{"formula": "La4Cu4O4Se3S", "sg": "#99", "xc": "r2SCAN", "static dielectric constant": 20.1}